Relaxed structures from a DFT study of Cl on O's site in ZrO2 (P21/c); at a 3-fold site of O

They can include metastable forms, forms that only their symmetry keeps from distorting, and reference structures, such as a clean host or a free molecule. Many lattices were held, and may come from another functional. Learned potentials proposed many of the starting structures, and made any amorphous part.

A supercell with the defect (1 Cl, 47 O and 24 Zr atoms, charge -1), relaxed in r2SCAN:
72
Lattice="-6.0151 5.2249 5.2704 -6.0151 -5.2249 5.2704 3.43 0 10.5114" pbc="T T T"
O -3.557 0.848 3.417
Zr -1.748 -0.164 3.804
Zr -4.673 2.418 4.141
Zr -4.709 -2.829 4.15
O -2.932 -1.728 4.369
O -1.119 1.269 5.165
O -5.747 -1.298 5.377
O -0.615 -1.247 5.374
O -5.73 3.917 5.385
O -3.923 -3.484 6.078
O -3.921 1.732 6.088
Zr -2.173 -2.418 6.337
Zr -2.203 2.83 6.381
Zr -5.065 0.149 6.804
Zr 0.065 0.22 6.812
O -3.336 -0.889 7.053
O -6.699 -3.855 7.819
O -6.645 1.288 7.799
O -1.53 1.332 7.775
O -1.014 -1.369 7.982
O -6.201 -1.349 8.016
O -6.291 3.843 8.013
O -4.386 -4.366 8.72
O -4.352 0.845 8.722
O -9.517 0.859 8.737
O 0.742 0.782 8.79
Zr -7.784 -0.217 9.004
Zr -2.596 -0.234 8.992
Zr 2.52 -0.247 9.002
Zr -5.544 -2.81 9.429
Zr -5.517 2.384 9.435
O -8.931 -1.776 9.686
O -3.816 -1.767 9.671
O -3.833 3.51 9.689
O -7.126 1.272 10.4
O -2.119 1.312 10.369
O -1.523 -1.224 10.592
O -6.639 -1.264 10.651
O -4.825 -3.432 11.381
O -4.835 1.773 11.369
O 0.218 1.952 11.392
Zr -3.032 -2.401 11.603
Zr -3.042 2.856 11.64
Cl 1.073 -0.502 11.771
Zr -11.144 0.228 12.068
Zr -5.967 0.214 12.073
Zr -1.168 0.417 12.095
O -9.415 -0.868 12.335
O -4.191 -0.823 12.282
O -4.193 4.448 12.316
O -2.41 -3.882 13.044
O -7.579 1.348 13.034
O -1.844 -1.378 13.196
O -2.707 1.451 13.204
O -7.094 -1.361 13.263
O -1.864 3.945 13.269
O -5.334 0.73 14.044
Zr -3.459 -0.269 14.212
Zr -8.639 -0.211 14.264
Zr -6.414 -2.821 14.716
Zr -6.372 2.388 14.664
O -4.53 3.256 14.791
O -4.655 -1.822 14.922
O -2.819 -3.974 15.673
O -2.773 1.189 15.71
O -7.973 1.287 15.686
O -7.508 -1.222 15.88
O -5.657 1.84 16.658
Zr -3.774 2.591 16.809
Zr -3.98 -2.389 16.86
Zr -6.842 0.227 17.32
O -5.049 -0.761 17.552

A supercell with the defect (1 Cl, 47 O and 24 Zr atoms, charge -1), relaxed in HSE06:
72
Lattice="-6.0151 5.2249 5.2704 -6.0151 -5.2249 5.2704 3.43 0 10.5114" pbc="T T T"
O -3.548 0.867 3.414
Zr -1.748 -0.163 3.809
Zr -4.702 -2.832 4.148
Zr -4.671 2.422 4.135
O -2.943 -1.711 4.387
O -1.107 1.272 5.153
O -5.758 -1.298 5.38
O -0.63 -1.247 5.382
O -5.743 3.912 5.39
O -3.915 -3.5 6.055
O -3.905 1.712 6.068
Zr -2.177 -2.419 6.331
Zr -2.207 2.829 6.378
Zr -5.059 0.151 6.805
Zr 0.078 0.217 6.816
O -3.347 -0.91 7.07
O -6.685 -3.86 7.809
O -6.632 1.288 7.79
O -1.515 1.329 7.765
O -1.025 -1.368 7.99
O -6.206 -1.347 8.023
O -6.295 3.845 8.024
O -4.372 -4.348 8.696
O -9.499 0.886 8.714
O -4.338 0.861 8.698
O 0.763 0.812 8.762
Zr 2.52 -0.258 8.993
Zr -7.781 -0.219 9
Zr -2.596 -0.237 8.987
Zr -5.538 -2.814 9.428
Zr -5.503 2.381 9.437
O -8.944 -1.748 9.709
O -3.831 -1.746 9.688
O -3.838 3.525 9.708
O -2.098 1.312 10.35
O -7.118 1.276 10.391
O -1.543 -1.23 10.595
O -6.65 -1.266 10.656
O -4.825 1.747 11.345
O -4.806 -3.461 11.35
O 0.262 1.931 11.353
Zr -3.038 -2.392 11.599
Zr -3.019 2.833 11.645
Cl 1.047 -0.529 11.82
Zr -11.138 0.227 12.069
Zr -5.968 0.218 12.07
Zr -1.172 0.448 12.112
O -4.216 -0.847 12.301
O -4.203 4.42 12.34
O -9.427 -0.888 12.354
O -2.395 -3.874 13.036
O -7.572 1.347 13.021
O -1.89 -1.374 13.22
O -2.747 1.443 13.224
O -7.108 -1.361 13.269
O -1.869 3.963 13.281
O -5.337 0.749 14.022
Zr -3.467 -0.255 14.213
Zr -8.643 -0.218 14.266
Zr -6.404 -2.82 14.715
Zr -6.375 2.386 14.667
O -4.555 3.283 14.826
O -4.66 -1.795 14.933
O -2.803 -3.979 15.663
O -2.764 1.196 15.714
O -7.966 1.286 15.678
O -7.504 -1.225 15.885
O -5.642 1.806 16.634
Zr -3.774 2.591 16.804
Zr -3.977 -2.389 16.855
Zr -6.84 0.227 17.322
O -5.061 -0.791 17.577

A supercell with the defect (1 Cl, 47 O and 24 Zr atoms, charge -1), relaxed in PBEsol:
72
Lattice="-6.0151 5.2249 5.2704 -6.0151 -5.2249 5.2704 3.43 0 10.5114" pbc="T T T"
O -3.551 0.852 3.404
Zr -1.745 -0.171 3.804
Zr -4.673 2.409 4.136
Zr -4.715 -2.833 4.152
O -2.941 -1.718 4.382
O -1.115 1.27 5.164
O -5.751 -1.296 5.377
O -0.616 -1.247 5.378
O -5.729 3.92 5.385
O -3.92 -3.49 6.069
O -3.916 1.724 6.078
Zr -2.172 -2.41 6.335
Zr -2.203 2.838 6.381
Zr -5.066 0.157 6.803
Zr 0.06 0.229 6.814
O -3.347 -0.9 7.068
O -6.698 -3.858 7.819
O -6.644 1.28 7.793
O -1.531 1.334 7.776
O -6.206 -1.351 8.017
O -1.02 -1.368 7.985
O -6.295 3.836 8.015
O -4.378 -4.357 8.711
O -9.514 0.866 8.73
O -4.344 0.854 8.714
O 0.747 0.791 8.783
Zr -7.786 -0.224 9.004
Zr -2.594 -0.24 8.993
Zr 2.52 -0.25 9.006
Zr -5.543 -2.816 9.431
Zr -5.52 2.376 9.434
O -8.941 -1.769 9.699
O -3.819 -1.758 9.684
O -3.84 3.518 9.7
O -7.122 1.272 10.397
O -2.118 1.312 10.376
O -1.516 -1.22 10.598
O -6.642 -1.264 10.652
O -4.817 -3.439 11.374
O -4.825 1.768 11.361
O 0.215 1.937 11.39
Zr -3.029 -2.396 11.605
Zr -3.049 2.873 11.637
Cl 1.077 -0.508 11.787
Zr -11.147 0.237 12.067
Zr -5.969 0.219 12.072
Zr -1.162 0.409 12.085
O -9.423 -0.876 12.346
O -4.196 -0.831 12.291
O -4.205 4.44 12.325
O -2.403 -3.884 13.04
O -7.576 1.348 13.032
O -1.828 -1.371 13.188
O -2.684 1.447 13.182
O -7.094 -1.359 13.264
O -1.874 3.941 13.268
O -5.317 0.743 14.029
Zr -3.457 -0.281 14.207
Zr -8.636 -0.215 14.262
Zr -6.418 -2.827 14.72
Zr -6.372 2.379 14.661
O -4.535 3.267 14.803
O -4.667 -1.81 14.937
O -2.825 -3.972 15.675
O -2.769 1.191 15.695
O -7.968 1.288 15.683
O -7.514 -1.223 15.884
O -5.646 1.826 16.645
Zr -3.766 2.593 16.803
Zr -3.978 -2.384 16.863
Zr -6.844 0.235 17.32
O -5.063 -0.777 17.567

A supercell with the defect (1 Cl, 47 O and 24 Zr atoms, charge -1), relaxed in RPBE:
72
Lattice="-6.0151 5.2249 5.2704 -6.0151 -5.2249 5.2704 3.43 0 10.5114" pbc="T T T"
O -3.57 0.827 3.436
Zr -1.748 -0.169 3.798
Zr -4.677 2.415 4.144
Zr -4.712 -2.829 4.151
O -2.916 -1.751 4.343
O -1.133 1.264 5.172
O -5.733 -1.294 5.372
O -0.599 -1.245 5.367
O -5.721 3.927 5.379
O -3.934 -3.459 6.105
O -3.94 1.762 6.116
Zr -2.168 -2.415 6.336
Zr -2.201 2.833 6.383
Zr -5.069 0.152 6.805
Zr 0.059 0.225 6.812
O -3.32 -0.859 7.024
O -6.711 -3.85 7.823
O -6.657 1.294 7.808
O -1.544 1.336 7.783
O -6.193 -1.353 8.009
O -1.005 -1.373 7.976
O -6.284 3.842 8.002
O -4.403 -4.393 8.748
O -4.369 0.818 8.749
O -9.533 0.832 8.764
O 0.728 0.762 8.809
Zr -7.784 -0.221 9.006
Zr -2.596 -0.238 8.99
Zr 2.52 -0.243 9.002
Zr -5.549 -2.813 9.43
Zr -5.522 2.381 9.434
O -3.799 -1.797 9.644
O -8.915 -1.804 9.661
O -3.82 3.487 9.661
O -7.138 1.266 10.409
O -2.136 1.307 10.378
O -6.627 -1.26 10.647
O -1.51 -1.223 10.587
O -4.842 -3.407 11.406
O -4.848 1.795 11.39
O 0.197 1.971 11.424
Zr -3.03 -2.406 11.603
Zr -3.045 2.865 11.639
Cl 1.08 -0.48 11.749
Zr -11.144 0.234 12.07
Zr -5.966 0.218 12.078
Zr -1.178 0.403 12.098
O -9.398 -0.841 12.309
O -4.172 -0.802 12.259
O -4.183 4.471 12.291
O -2.422 -3.886 13.049
O -7.587 1.351 13.042
O -1.811 -1.39 13.181
O -2.711 1.465 13.201
O -7.081 -1.366 13.261
O -1.852 3.937 13.263
O -5.337 0.714 14.066
Zr -3.447 -0.278 14.205
Zr -8.634 -0.212 14.263
Zr -6.417 -2.827 14.723
Zr -6.369 2.387 14.665
O -4.52 3.246 14.772
O -4.648 -1.844 14.904
O -2.83 -3.97 15.679
O -2.784 1.187 15.712
O -7.98 1.284 15.691
O -7.502 -1.219 15.879
O -5.67 1.871 16.684
Zr -3.777 2.6 16.813
Zr -3.983 -2.386 16.86
Zr -6.84 0.232 17.32
O -5.033 -0.733 17.527
